{"compound": "HfSiO₄ in non-crystalline form", "system": "one N2 molecule, transition state for passage through the bottleneck of one cell (ring of 1 Hf, 5 Si and 6 O), centred 1.87 Å from the nearest atom of the undeformed glass, tightest contact N to O at 2.42 Å", "method": "r2SCAN+rVV10", "remark": "a learned potential made the glass", "net AIM charge on the molecule [e]": -0.04, "molecular bond length [angstrom]": 1.113, "Δr_max of the host atoms [angstrom]": 0.54, "E_strain (glass) [eV]": 0.87}
{"compound": "perovskite phase of CaHfO₃", "system": "(001) epilayer with -2% biaxial strain, sp. gr. P21/m, pseudocubic a ≤ b", "method": "PBEsol", "remark": "the same calculation in r2SCAN+rVV10 missed its lab check; r2SCAN+rVV10 missed a lab check of how strain shifts anatase's soft mode", "soft-mode frequency (E ∥ a) [cm^-1]": 194, "b-axis soft-mode frequency [cm^-1]": 80, "soft phonon frequency for polarization along c [cm^-1]": 109, "relative contribution of the soft mode to the lattice dielectric constant along a": 0.16, "soft-mode fraction of the ionic dielectric constant along b": 0.11, "c-axis soft-mode contribution normalized to the c-axis ionic dielectric constant": 0.17}
{"compound": "(2×1)-reconstructed silicon (100) surface with one hydrogen atom bonded to each dimer atom", "system": "one impact of a neutral 50 eV Ar atom, incident along the normal, on a line that passes 1.92 Å from Si 1.2 Å below the top and 0.14 Å from Si 2.5 Å below the top, slab at 0 K, at the moment of the greatest force on the projectile", "method": "r2SCAN molecular dynamics", "remark": "one trajectory, not a mean", "force acting on the projectile [eV/Å]": 70.9, "projectile–nearest Si distance [angstrom]": 1.38, "projectile's kinetic energy [eV]": 16.10}
{"compound": "B at the Σ9 (114)[1-10] symmetric tilt grain boundary in bcc Mo", "system": "one solute atom per 0.84 nm²", "method": "RPBE", "remark": "only its sign in r2SCAN was checked against measurements", "solute-induced change in the work of separation per solute atom in the Rice-Wang model, solute staying where cleavage leaves it (negative = embrittling) [eV]": 0.55}
{"compound": "CH3 adsorbed on Si-terminated IrSi(011) (axes b < a < c)", "method": "RPBE//rev-vdW-DF2", "remark": "the same calculation in rev-vdW-DF2 missed its lab check", "ΔE_ads (negative for stable adsorption) [eV]": -2.30, "formation energy w.r.t. CH₄(g) + H₂(g) [eV]": 0.07}
{"compound": "Ir", "space_group": "Fm-3m", "system": "Re on Ir's site at the 1/2⟨110⟩ 60° dislocation, Burgers vector 1/2⟨110⟩, line along ⟨110⟩, glide plane (111), one defect per 8.1 Å of line", "method": "PBEsol", "shortest interatomic distance to Re at the core [angstrom]": 2.66, "net charge of Re at the dislocation core from Löwdin population analysis [e]": 0.23, "distance from the dislocation core center to the most stable site [angstrom]": 4.7, "ΔV/V (Voronoi) of its most favorable site in the clean core [%]": 4.3}
{"compound": "one added water molecule (whole or as two hydroxyls) in amorphous Ga-Zn oxide (Ga:Zn = 1:2)", "system": "at a site beside a void where it rests at charge 0 as two hydroxyls, with O bonded to Ga at 1.87 Å, Zn at 1.98 Å, and O bonded to Zn at 1.95 Å, Zn at 2.03 Å, Zn at 2.05 Å, Fermi level at the conduction band minimum, against water vapour", "method": "HSE06 (relaxed in HSE06)", "remark": "a learned potential made the glass; not checked against measurements, and a related check on crystals missed; without dispersion; one site in one model; includes a lasting rearrangement of the glass", "ΔEf (charge 0) [eV]": -1.73}
{"compound": "the reaction CH3CH(CH3)NCH(O)CHNCH(CH3)CH3* → iPr-dad* + O* on Ni(111)", "system": "iPr-dad: 1,4-diisopropyl-1,4-diazabutadiene", "method": "harmonic transition-state theory on rev-vdW-DF2", "remark": "this method missed its lab check on barriers", "log10 of the forward rate constant in s⁻¹ at 200 °C": 8.9, "log10 of the forward rate constant in s⁻¹ at 300 °C": 9.6, "log10 of the forward rate constant in s⁻¹ at 400 °C": 10.1, "log10 of the backward rate constant in site⁻¹ s⁻¹ at 300 °C and unit coverages": -0.1}
{"compound": "monoclinic InGaZnO₄", "space_group": "P2/m", "system": "substitutional Al on the Ga site complexed with a Zn-on-Ga antisite defect (Al(Ga)–Zn(Ga)), Ga and Zn ordered in rows, charge 0, spin 1/2, about Cs symmetry, nucleus: O with 1 Al at 1.88 Å and 3 In at 2.23 to 2.27 Å, 2.6 Å from the atom with the most spin", "method": "HSE06", "¹⁷O Fermi contact term [MHz]": -6.38, "anisotropic ¹⁷O hyperfine coupling constant b (A∥ = a + 2b) [MHz]": -9.35, "¹⁷O quadrupole coupling constant [MHz]": -1.23, "electric field gradient asymmetry parameter": 0.65, "∫(ρ↑ − ρ↓) dV over the atom's Voronoi cell [electrons]": 0.052, "atomic s spin population ρs (PAW sphere) [electrons]": 0.001}
{"compound": "cubic Ge", "space_group": "Fd-3m", "system": "pulled along [100] under a steady isostatic pressure of 4 GPa, otherwise free to deform, stress and strain zeroed after pressurization", "method": "r2SCAN", "H(ε = 15%) − H(ε = 0) in tension [meV atom⁻¹]": 164.3, "H(ε = 17.5%) − H(ε = 0) in tension [meV atom⁻¹]": 218.1, "H(ε = 20%) − H(ε = 0) in tension [meV atom⁻¹]": 276.1, "H(ε = 22.5%) − H(ε = 0) in tension [meV atom⁻¹]": 337.5, "H(ε = 25%) − H(ε = 0) in tension [meV atom⁻¹]": 400.6, "H(ε = 27.5%) − H(ε = 0) in tension [meV atom⁻¹]": 462.3}
{"compound": "gaseous PH2(NEt2)", "system": "name: (diethylamino)phosphine", "method": "ωB97X-D3(BJ)", "Hirshfeld partial charge on phosphorus [e]": 0.09, "lowest net charge from Hirshfeld population analysis on any single-atom H ligand of the central P [e]": -0.03, "max q_Hirshfeld(terminal H on central P) [e]": -0.01, "Hirshfeld charge on the NEt2 ligand [e]": -0.04}
{"compound": "gas-phase reaction Zn(dmap)2 → Zn(dmap) + dmap", "system": "dmap: 1-dimethylamino-2-propoxo", "method": "a collision-limit estimate on ωB97M(2)//PBE0-D3(BJ)", "remark": "not checked against measurements", "upper limit of log10 k∞ (k∞ in s⁻¹) at 200 °C": -25.3, "upper limit of log10 k∞ (k∞ in s⁻¹) at 300 °C": -17.1, "upper limit of log10 k∞ (k∞ in s⁻¹) at 400 °C": -11.3}